Simulation summary

PET-OMAD-S (machine-learned potential) gives Sc₃Si₄Zn₄ (Immm) (under uniaxial strain of -1.2% in the [010] direction) an energy difference ΔE with respect to the unstrained lattice of 0.665 meV atom⁻¹ and a longitudinal stress in uniaxial tension (+) or compression (−) of -1.143 GPa.
r²SCAN gives ordered Cd₀.₅Hg₀.₅Te₀.₇₅S₀.₂₅ (P1) ([001] axis strained by -3%, remaining dimensions unchanged) an energy difference ΔE with respect to the unstrained lattice of 5.644 meV atom⁻¹ and a longitudinal stress in uniaxial tension (+) or compression (−) of -1.730 GPa.